With PET-OMat-S (machine-learned potential), we obtain for AlGa5P6 in P31m an energy of mixing from GaP and AlP in the P63mc structure of 0.719 meV/atom.